Computed values

HCO* → CH* + O* on Mo(321); rev-vdW-DF2 (remark: not checked against measurements); reaction energy (each species adsorbed separately): -1.60 eV
the reaction cyclo[C(CH2CH3)(O)CHCHCHCHCH]* → cyclo[C(CH2CH3)(O)CHCCHCHCH]* + H* on Ru(0001); r2SCAN+rVV10//rev-vdW-DF2 (remark: not checked against measurements); reaction energy (each species adsorbed separately): 0.29 eV